DFT results

Within r2SCAN, tetragonal BaH2GeO4 (I-42d) (lattice parameters set to SrH2GeO4 values) (remark: doubtful) is found to have a hole mass (harmonic mean over directions) of 2.945 m_e.
tetragonal RuZrSr2O6 (I4/m) (at p = 4.5 GPa) was studied in PBE, where its density of states within about 0.2 eV of the Fermi level equals 0.244 states/eV per atom, its spin polarisation near the Fermi level equals -97.95 % and its largest spin moment on one atom equals 1.454 μB.
Within PBE, tetragonal ordered Zr0.5Hf0.5O2 (P4/mmm) is found to have an energy of formation of -3.36 eV per atom.
hexagonal In2PI (P-6m2) (at p = 1 GPa) was studied in HSE06@PBE, where its calculated smallest direct gap equals 0.673 eV.
Within PBE+U, SrMn4InO7 (Cmc21) is found to have a volume of 14.5 Å³ per atom.
trigonal ordered Ta0.5Nb0.5N (P3m1) (+1% strain applied along the [11-20] axis) was studied in AM05, where its calculated band gap equals 0.00 eV.
Sn2Ge2TeO (P4mm) was studied in MACE-MPA-0 (machine-learned potential) (remark: without LO-TO splitting), where its top optical phonon equals 184 cm⁻¹.
cubic Co7V4Ge6 (Im-3m) (lattice parameters set to Ti4Co7Ge6 values) was studied in PBE, where its net moment equals 0.29 μB per atom.
tetragonal ZrPbSe3 (P4mm) (lattice parameters set to PbZrS3 values) was studied in HSE06@PBE, where its calculated band gap equals 1.20 eV.
CdI2-type MgBr2 (ε_biax = +1% in the (0001) plane) was studied in PBE+D3 (remark: without LO-TO splitting), where its top optical phonon equals 290 cm⁻¹.
rhombohedral WTiSr2BaO8 (R3m) was studied in revPBE, where its calculated band gap equals 3.46 eV.
Within PBE, Pb2ZrTiO6 (P4mm) (-3% biaxial strain in the (001) plane, other dimensions held) is found to have a calculated smallest direct gap of 2.712 eV.
orthorhombic GaLa2Li2Si2 (Cmc2_1) was studied in PET-OMat-S (machine-learned potential), where its shear modulus (Hill average) equals 38.23 GPa, its Young's modulus (Hill average) equals 93.41 GPa, its Poisson's ratio (Hill average) equals 0.222, its longitudinal speed of sound in a polycrystal equals 4.842 km/s, its transverse speed of sound in a polycrystal equals 2.896 km/s and its elastic Debye temperature equals 341.9 K.
Within PBE, orthorhombic MnCoAs2 (Pmn2_1) (at p = 16 GPa) is found to have a longest distance from Co to its first shell of neighbours of 2.811 Å and a change in volume of -8.947 %.
Pb2TiTaO6 (P4/mmm) was studied in SCAN, where its density of states within about 0.2 eV of the Fermi level equals 0.276 states/eV per atom and its spin polarisation near the Fermi level equals 50.80 %.
Within PBEsol, hexagonal MnB2 (P6/mmm) (ε_biax = +2.25% in the (0001) plane) is found to have a net moment of 0.00 μB per atom. Experiment gives unstrained MnB2 (AlB2 type, P6/mmm) a saturation moment per atom of 0.0633 μB.